Calculated properties

gas-phase dissociative electron attachment e⁻ + ScCl3(SMe2) → ScCl2(SMe2) + Cl⁻ by B2GP-PLYP-D3(BJ)//ωB97X-D3(BJ) (remark: not checked against measurements) => 0 K thermochemical limit for the reaction 1.94 eV
gas-phase dissociative electron attachment e⁻ + GaCl(NMe2)2 → GaCl(NMe2) + NMe2⁻ by ωB97M-V//ωB97X-D3(BJ) (remark: not checked against measurements) => 0 K thermochemical limit for the reaction 2.63 eV
gas-phase dissociative electron attachment e⁻ + ZrCl4(NCMe) → ZrCl3(NCMe)⁻ + Cl, NCMe: acetonitrile by ωB97M-V//ωB97X-D3(BJ) (remark: not checked against measurements) => 0 K thermochemical limit for the reaction 2.92 eV
dissociation of an isolated SiHFI2 molecule into SiHI2 and F⁻ upon capture of a free electron by PBE0-D3(BJ)//ωB97X-D3(BJ) (remark: not checked against measurements) => 0 K thermochemical limit for the reaction 2.82 eV
gas-phase dissociative electron attachment e⁻ + Ga(vinyl)2 → Ga(vinyl)⁻ + C2H3 by B2GP-PLYP-D3(BJ)//ωB97X-D3(BJ) (remark: not checked against measurements) => 0 K thermochemical limit for the reaction 1.78 eV
the gas-phase dissociative electron attachment e⁻ + NEtMe2 → (CH3)2NCHCH3⁻ + H, parent molecule: ethyldimethylamine by CCSD(T)//ωB97X-D3(BJ) (remark: not checked against measurements) => 0 K thermochemical limit for the reaction 4.12 eV
the gas-phase dissociative electron attachment e⁻ + SiH2(vinyl) → SiH(vinyl) + H⁻ by r2SCAN-D4//ωB97X-D3(BJ) (remark: not checked against measurements) => 0 K thermochemical limit for the reaction 2.42 eV
the gas-phase dissociative electron attachment e⁻ + ReO2Br → ReOBr + O⁻ by r2SCAN-D4//ωB97X-D3(BJ) (remark: not checked against measurements) => 0 K thermochemical limit for the reaction 5.54 eV
gas-phase dissociative electron attachment e⁻ + BCl2(StBu) → BCl(StBu) + Cl⁻ by ωB97M-V//ωB97X-D3(BJ) (remark: not checked against measurements) => 0 K thermochemical limit for the reaction 1.43 eV
loss of neutral NCO on electron ionization of gas-phase Ga(NCO) to leave Ga⁺ and 2 free electrons by r2SCAN-D4//ωB97X-D3(BJ) (remark: not checked against measurements) => 0 K thermochemical limit for the reaction 10.74 eV
gas-phase dissociative ionization e⁻ + MoCpMe(CO)3 → MoMe(CO)3 + Cp⁺ + 2 e⁻ by r2SCAN-D4//ωB97X-D3(BJ) (remark: not checked against measurements) => 0 K thermochemical limit for the reaction 11.99 eV
reaction SbCl2(NCO)(g) + e⁻ → SbCl(NCO)⁺(g) + Cl(g) + 2e⁻ by ωB97M-V//ωB97X-D3(BJ) (remark: not checked against measurements) => 0 K thermochemical limit for the reaction 11.53 eV
Pd⁺ + O⁻ ion-pair channel in gas-phase electron–PdO collisions by ωB97M-V//ωB97X-D3(BJ) (remark: not checked against measurements; includes a large, rough spin-orbit shift) => 0 K thermochemical limit for the reaction 8.96 eV
the gas-phase dissociative electron attachment e⁻ + GeEt2 → GeEt⁻ + C2H5 by PBE0-D3(BJ)//ωB97X-D3(BJ) (remark: not checked against measurements) => 0 K thermochemical limit for the reaction 1.56 eV
the gas-phase dissociative ionization e⁻ + IrF → Ir + F⁺ + 2 e⁻ by CCSD(T)//ωB97X-D3(BJ) (remark: not checked against measurements; includes a large, rough spin-orbit shift) => 0 K thermochemical limit for the reaction 21.35 eV
gas-phase dissociative ionization e⁻ + InMe2(nBu) → InMe2⁺ + nBu + 2 e⁻ by B2GP-PLYP-D3(BJ)//ωB97X-D3(BJ) (remark: not checked against measurements) => 0 K thermochemical limit for the reaction 8.30 eV
gas-phase dissociative electron attachment e⁻ + MoCp(NH2) → MoCp + NH2⁻ by r2SCAN-D4//ωB97X-D3(BJ) (remark: not checked against measurements) => 0 K thermochemical limit for the reaction 3.55 eV
gas-phase dissociative electron attachment e⁻ + SnMe3Br → SnMe2Br⁻ + CH3 by B2GP-PLYP-D3(BJ)//ωB97X-D3(BJ) (remark: not checked against measurements) => 0 K thermochemical limit for the reaction 0.48 eV
gas-phase electron-impact dissociative ionization PO2F + e⁻ → O⁺ + POF + 2e⁻ by ωB97M-V//ωB97X-D3(BJ) (remark: not checked against measurements) => 0 K thermochemical limit for the reaction 18.37 eV
gas-phase ion-pair formation e⁻ + Ru(acac)2(CO)2 → Ru(acac)2(CO)⁻ + CO⁺ + e⁻, acac: acetylacetonato by ωB97M-V//ωB97X-D3(BJ) (remark: not checked against measurements) => 0 K thermochemical limit for the reaction 14.74 eV
Mo(OH)3⁺ + OH + 2e⁻ channel in electron ionization of gas-phase Mo(OH)4 by ωB97M-V//ωB97X-D3(BJ) (remark: not checked against measurements; a ground state's spin is unsure) => 0 K thermochemical limit for the reaction 11.09 eV
the gas-phase dissociative ionization e⁻ + SiF2(NH2) → SiF2⁺ + NH2 + 2 e⁻ by CCSD(T)//ωB97X-D3(BJ) (remark: not checked against measurements) => 0 K thermochemical limit for the reaction 13.29 eV
gas-phase dissociative electron attachment e⁻ + W(NtBu)2(NMe2) → W(NtBu)2 + NMe2⁻ by ωB97M-V//ωB97X-D3(BJ) (remark: not checked against measurements; spin-contaminated) => 0 K thermochemical limit for the reaction 3.45 eV
Fe(CO)3⁺ + C2H4 + 2e⁻ channel in electron ionization of gas-phase Fe(C2H4)(CO)3 by ωB97M-V//ωB97X-D3(BJ) (remark: not checked against measurements; far from the other functionals; a ground state's spin is unsure) => 0 K thermochemical limit for the reaction 7.74 eV